Computed values

surface reaction Al(C₂H₅)Cl_ads → AlCl_ads + C₂H₅_ads at the Al/Ni-terminated (110) surface of NiAl / r²SCAN+rVV10//rev-vdW-DF2 (remark: this method puts whole depositions too far uphill) / energy of reaction with all species adsorbed separately: 0.64 eV
Mo(321): cyclo[CH₂CH₂CH₂CHCH]* → cyclo[CH₂CH₂CHCHCH]* + H* / r²SCAN+rVV10//rev-vdW-DF2 (remark: not checked against measurements) / energy of reaction with all species adsorbed separately: -0.68 eV
CCHCHCO* → CCHCHC* + O* on Rh(211) / rev-vdW-DF2 (remark: not checked against measurements) / energy of reaction with all species adsorbed separately: -0.19 eV
Si(001) 2×1 surface without co-adsorbates, reaction Cl* + H* → HCl(g) (recombinative desorption) at neighbouring atoms of two dimers in one row (Si-Cl and C-H), 2.36 nm² supercell / HSE06-D3(BJ)//r²SCAN+rVV10 (remark: not checked against measurements; a state with two lone dangling bonds may have a lower, spin-polarized form; other bonds change too; the surface rearranged as it relaxed) / reaction energy ΔE_r to the isolated products: 2.85 eV / energy of reaction to the adsorbed products (desorption not included): 2.56 eV / energy of desorption of the gaseous product: 0.29 eV
reaction CH₃C(C)CH₃* + O* → CH₃C(C)CH₂* + OH* on the W(110) surface / RPBE//rev-vdW-DF2 (remark: not checked against measurements) / energy of reaction with all species adsorbed separately: 0.76 eV
a-SiOC (9 at.% C, H-free, Si₄₂C₁₀O₆₄ supercell), reaction Si-C + HF → Si-F + H-C of one molecule with one Si-C bond, at one 1.98 Å bond picked for a low product, with the attacked Si bonded to 3 O and 1 C, and the leaving C to 4 Si at angles of 108°, 108° and 120° to the bond / rev-vdW-DF2 on r²SCAN+rVV10 geometries (remark: the same calculation in r2SCAN+rVV10 missed its lab check on reaction energies; the glass is a bond-switching model) / ΔE_rxn (vs. free molecule + empty glass, negative = favourable): -2.15 eV
a-HfO₂ with an OH site density of 6.7 sites/nm², reaction O-H* + Mo(C6H6)2 → O-Mo(C6H6)(C6H6·H)*, surface cell area 1.19 nm² / rev-vdW-DF2//r²SCAN+rVV10 (remark: not checked against measurements; a structure isn't fully relaxed; one patch of a glass that a learned potential made) / reaction energy from the separated reactants to the adsorbed products: 0.00 eV
bare TiN(100), reaction MoOCl4 → MoOCl3* + Cl* at a full inhibitor layer of acetylacetone (enol) (bound by Hacac → C5H7O2* + ½ H2; 3.4 per nm²), less one molecule per cell,, 1.78 nm² cell / optB88-vdW//r²SCAN+rVV10 (remark: not checked against measurements; its electronic state is in doubt) / reaction energy from the separated reactants to the adsorbed products: -2.77 eV
reaction HCOOH* + I* → HCOO* + HI* on the Cu(111) surface / r²SCAN+rVV10//rev-vdW-DF2 (remark: not checked against measurements) / energy of reaction with all species adsorbed separately: 1.32 eV
bare Si₀.₇₅Ge₀.₂₅(001)-2×1 surface, epitaxially strained to silicon (−1.0%), reaction B (adatom) + Si (top layer) → B (top layer) + Si (adatom) (an adatom's exchange into the top layer), 2.36 nm² supercell / rev-vdW-DF2//r²SCAN+rVV10 (remark: not checked against measurements; one random arrangement of the alloy) / reaction energy, E(products) − E(reactants): -0.44 eV / reaction energy to the product, at the best site found: -0.62 eV
the reaction RhCl(PF3)2* + AlCl3* → Rh(PF3)2* + AlCl4* on Al/Rh-terminated RhAl(110) / RPBE//rev-vdW-DF2 (remark: this method puts whole depositions too far uphill) / energy of reaction with all species adsorbed separately: -0.55 eV
the reaction SiHCl2* → SiCl2* + H* on Si-terminated hexagonal MoSi2(10-11) / optB88-vdW//rev-vdW-DF2 (remark: not checked against measurements) / energy of reaction with all species adsorbed separately: -0.74 eV